{"formula": "bare Ge(100) slab with p(2×2) dimer buckling", "case": "surface Ge atom (bonded to 3 Ge, and to Ga of the adsorbate; 0.2 Å below the adsorbate-free surface's top heavy atom) beside intact adsorbed GaEt3, coverage 0.78 per nm²", "xc": "r²SCAN on r²SCAN+rVV10 geometries", "remark": "at best metastable, as a reacted form is lower", "Bader charge on Ge in the ground state [e]": -0.06, "Bader charge of Ge with the core hole (hole charge included) [e]": -0.33}